First-principles data

## LaCuO3 (space group P21/c), (30-2) surface
r²SCAN+U results
surface energy: 0.8 J/m²

## InSi2P (space group P21), (11-2) surface
r²SCAN+rVV10 results
remark: may be polar
surface energy: 1.2 J/m²

## (10-12)-oriented Mg2 O5 Tl2 surface (space group P63/mmc, hexagonal)
DFT (r2SCAN) results
surface energy: 0.7 J/m²

## (11-20)-oriented ordered In0.5Al0.5As surface (space group R3m, rhombohedral)
r²SCAN+rVV10 results
surface energy: 0.8 J/m²